Computed values

γ-MoNi$_{3}$, (100)-oriented surface, 6.3 Å thick film
functional: DFT-r2SCAN
DOS within ~0.2 eV of E$_{F}$: 0.950 states/eV per atom

ZrTi2N3 (Immm), (001) surface, 18.6 Å film
functional: MACE-MPA-0 (machine-learned potential)
surface energy: 2.69 J m⁻²

FeCoNi (P3m1), (11-20) surface, 3.7 Å film
functional: DFT-PBEsol
net magnetic moment μ: 1.76 Bohr magnetons per atom

Ge3 Si1 Sn2 (Cm)
functional: DFT-PBE
remark: without LO-TO splitting
highest phonon wavenumber at q = 0 (without LO–TO splitting): 356 cm^-1

GaAlAsSb (Pm)
functional: DFT-PBE
Voigt–Reuss–Hill shear modulus: 32.37 GPa
VRH Young's modulus: 81.14 GPa
polycrystalline Poisson's ratio ν (Hill average): 0.253
empirically predicted hardness H$_{V}$: 4.887 GPa

Ba3 S5 Sn1 (I4/mcm)
functional: DFT-PBEsol
lattice constant a: 8.358 Å
c-axis length: 14.37 Å

K2NiF4-type Ba$_{2}$PbO$_{4}$, (001)-oriented surface, 6.6 Å thick film
functional: PBE0@PBE
VBM depth below vacuum: 5.10 eV

Mo1 S4 V1 (Pmma), sheet, 1-layer-thick film
functional: optB88-vdW
calculated E$_{gap}$: 0.00 eV

Ta1 W2 (Fmmm), (001)-oriented surface, 20.2 Å thick film
functional: DFT-PBE
electron work function: 4.77 eV

rutile GeO$_{2}$ (P4$_{2}$/mnm), (001)-oriented surface, 4.3 Å thick film
functional: DFT-PBE
remark: doubtful: it includes the strain energy of another functional's geometry
surface energy: 2.16 J m⁻²

delta′-NbN, (11$\bar{2}$0)-oriented surface, 10.4 Å thick film
functional: DFT-PBEsol
DOS within ~0.2 eV of E$_{F}$: 0.413 states/eV per atom

Ag1 Mg2 (I4/mmm)
functional: DFT-PBEsol
lowest ω$_{opt}$(Γ) (< 0 if imaginary): 156.5 cm^-1